Computed values

## Cr4NiGaC2 [P-6m2], -0.75% uniaxial strain along [11-20]
PBEsol results
mean atomic volume: 10.3 Å3/atom

## Au3AgIn3Sb2 [C222_1]
PBEsol results
heat of formation: -0.11 eV/atom